| compound | space group | method | static dielectric constant |
|---|---|---|---|
| ZnNi9O10 | P-1 | HSE06 | 13.0 |